DFT results

At the r2SCAN level, Sc3Mn7B2 [R-3m] shows a states at the Fermi level of 0.61 per eV per atom.